DFT results

With DFT (r2SCAN), we obtain for zinc incorporated on the cadmium sublattice in monoclinic Mg2CdSe2Te [Cm, #8] (sublattice concentration 1/6) a substitution energy of 0.0 eV.

With AM05, we obtain for palladium incorporated on the molybdenum sublattice (site 2 of 2) in β-magnesium molybdate (sublattice concentration 1/4) (remark: doubtful: it includes the strain energy of another functional's geometry) a substitution energy of 10.9 eV.

With MS-B86bl, we obtain for oxygen incorporated on the carbon sublattice in orthorhombic Ge2Si5C [Amm2, #38] (sublattice concentration 1/4) a substitution energy of -2.3 eV.

With DFT (PBEsol), we obtain for tellurium incorporated on the sulfur sublattice in NiAs-type niobium(II) sulfide (sublattice concentration 1/18) a substitution energy of 2.7 eV.

Calculations on Hg substituting for Au in La2Ni4AuSb3 [P-4m2] (1 in 4) with hybrid DFT (HSE06) yield a substitution energy of 0.3 eV.

With DFT (PBEsol), we obtain for sodium incorporated on the strontium sublattice in orthorhombic BaSr2Pd [Cmcm, #63] (sublattice concentration 1/12) a substitution energy of 0.3 eV.

Calculations on indium incorporated on the germanium sublattice (site 1 of 4) in trigonal Ni6PtGe4 [P3m1, #156] (sublattice concentration 1/12) with rMS-RPBEl (remark: doubtful: it includes the strain energy of another functional's geometry) yield a substitution energy of 0.4 eV.

Calculations on zirconium incorporated on the niobium sublattice in trigonal Hf2NbC3 [P-3m1, #164] (sublattice concentration 1/4) with DFT (LDA) (remark: doubtful: it includes the strain energy of another functional's geometry) yield a substitution energy of -0.7 eV.

Calculations on arsenic incorporated on the silicon sublattice in trigonal Ti3FeAl3Si2 [P31m, #157] (sublattice concentration 1/6) with DFT (PBEsol) yield a substitution energy of 0.0 eV.

With DFT (PBEsol), we obtain for cadmium incorporated on the manganese sublattice in L12 Mn3Ge (sublattice concentration 1/24) a substitution energy of 1.5 eV.

Calculations on Sn substituting for Mg in Mg2WRh3 [P4/mmm] (1 in 8) with DFT (r2SCAN) yield a substitution energy of -0.7 eV.

With OFR2, we obtain for aluminum incorporated on the tin sublattice in fluorite-type PtSn2 (sublattice concentration 1/16) (remark: doubtful: it includes the strain energy of another functional's geometry) a substitution energy of -0.7 eV.

With DFT (r2SCAN), we obtain for Mo substituting for Al in gamma-TiAl [P4/mmm] (1 in 16) a substitution energy of 0.8 eV.

Calculations on nitrogen incorporated on the carbon sublattice in Hf2TlC MAX phase (sublattice concentration 1/8) with DFT (r2SCAN) yield a substitution energy of -1.5 eV.

With rev-vdW-DF2, we obtain for indium incorporated on the iridium sublattice in cubic IrNi7 [Fm-3m, #225] (sublattice concentration 1/4) (remark: doubtful: it includes the strain energy of another functional's geometry) a substitution energy of -0.1 eV.

With DFT (LDA), we obtain for bismuth incorporated on the tellurium sublattice (site 3 of 4) in trigonal Nb2MoSe2Te4 [P3m1, #156] (sublattice concentration 1/16) (remark: doubtful: it includes the strain energy of another functional's geometry) a substitution energy of 0.7 eV.

Calculations on gold incorporated on the palladium sublattice (site 2 of 2) in monoclinic Pd2NiAg3Sn2 [Pm, #6] (sublattice concentration 1/8) with r2SCAN+SOC (remark: doubtful: it includes the strain energy of another functional's geometry) yield a substitution energy of 0.5 eV.

With hybrid DFT (HSE06), we obtain for aluminum incorporated on the tin sublattice in monoclinic SrLaFeSnO6 [Pc, #7] (sublattice concentration 1/4) (remark: not the ground state) a substitution energy of -1.4 eV.

Calculations on bismuth incorporated on the indium sublattice in tetragonal Ba4In2O [I41/amd, #141] (sublattice concentration 1/8) with PET-OMAD-S (machine-learned potential) yield a substitution energy of -1.1 eV.

With hybrid DFT (HSE06), we obtain for strontium incorporated on the potassium sublattice in rhombohedral KLa2TaO6 [R3, #146] (sublattice concentration 1/4) (remark: doubtful: the cells may differ in a second way, such as a distortion that only some of them made, so their differences needn't come from the stated change) a substitution energy of -1.0 eV.

With hybrid DFT (HSE06), we obtain for gallium incorporated on the silicon sublattice (site 4 of 7) in trigonal GeSi7C7Sn [P3m1, #156] (sublattice concentration 1/21) a substitution energy of -1.0 eV.

Calculations on lead incorporated on the bismuth sublattice in cubic Fr2AgBiI6 [Fm-3m, #225] (sublattice concentration 1/4) with DFT (r2SCAN) (remark: doubtful) yield a substitution energy of -0.1 eV.

Calculations on sulfur incorporated on the arsenic sublattice (site 1 of 3) in triclinic In3Ga2AlAs6 [P1, #1] (sublattice concentration 1/18) with PET-OMat-S (machine-learned potential) yield a substitution energy of -0.4 eV.

With DFT (PBEsol), we obtain for calcium incorporated on the strontium sublattice in tetragonal Sr2PtNSb [P4/mmm, #123] (sublattice concentration 1/12) a substitution energy of 0.1 eV.